Calculated properties

Crystal & Functional & Interface energy [J/m²] \\
\hline
YNi contact on 6H-SiC(0001) & DFT-r2SCAN & 1.14 \\
VIr on Ge(110) & DFT-r2SCAN & 0.80 \\